Crystal, Space group, Case, Theory, Result
Mn3Sb2, P4_2/nmc, -, r2SCAN, "electron mass in the lightest direction 1.23 mₑ; electron mass in the heaviest direction 1.78 mₑ; density-of-states mass of the electrons 2.07 mₑ; electrons' distance to the next band at their edge 0.09 eV; electrons' least distance to the next band, among the states near their edge 0.02 eV; distance from the electrons' edge to the other spin's 0.00 eV"
mercurous molybdate, P2/c, -, HSE06, calculated least direct gap 3.35 eV
IrCuBe2, P4/mmm, -, r2SCAN, phonon-limited resistivity at 300 K along the best direction in r2SCAN 6.24 μΩ cm; ratio of the highest to the lowest resistivity by direction in r2SCAN 1.33; phonon-limited resistivity at 77 K by Ziman's formula in r2SCAN 0.83 μΩ cm; rise of the phonon-limited resistivity with temperature at 300 K 0.42 % per K; Drude lifetime of the electrons at 300 K in r2SCAN 17.5 fs; plasma energy in r2SCAN 6.42 eV
GaAlTeO6, P312, -, PBE, density-of-states mass of the holes 14.08 mₑ; holes' distance to the next band at their edge 0.56 eV
Sr2Mg14Cd3, R-3m, -, r2SCAN, density 3.02 g/cm³; energy above competing phases -7 meV/atom; cohesive energy 1.75 eV/atom; states at Fermi level 0.41 per eV per atom
K2TaSbO6, Fm-3m, "temperature: 300, grain: 20, mass of: Sb, mass: 27.0", "Boltzmann equation in PET-MAD, on a structure that the potential relaxed and DFT didn't, with Sb's mass set to 27", "share of the lattice thermal conductivity that is tunnelling between modes at 300 K by the Boltzmann equation in a learned potential, with one element's mass changed 4 %; share of the heat-carrying phonons' scattering that is by four-phonon collisions at 300 K by the Boltzmann equation in a learned potential, with one element's mass changed 8 %; free path beyond which half of the heat is carried at 300 K by the Boltzmann equation in a learned potential, with one element's mass changed 45.0 nm; mean lattice thermal conductivity in grains of 20 nm at 300 K by the Boltzmann equation in a learned potential, with one element's mass changed 8.06 W/(m K)"
ordered GeAs0.5P1.5, Pnma, -, r2SCANh, net moment 0.00 μB per atom
ThTiBr8, P-43m, -, r2SCAN+rVV10, energy of formation -1.45 eV per atom
CuZn4P3, Cm, -, r2SCAN, net moment 0.00 μB per atom
Cs2AuScI6, P4/mmm, -, G₀W₀@r2SCAN (with r2SCAN's spin-orbit coupling added), calculated least direct gap by G0W0 with spin-orbit coupling 2.55 eV; calculated excess of the least direct gap over the band gap by G0W0 with spin-orbit coupling 1.12 eV
Y2Zr2TcH6, I4/mmm, -, r2SCAN, density 5.85 g/cm³; energy above competing phases 36 meV/atom; cohesive energy 4.27 eV/atom; states at Fermi level 0.21 per eV per atom
ZrPtSb, F-43m, -, "r2SCAN, from the optical spectrum", plasma energy of the free electrons 3.58 eV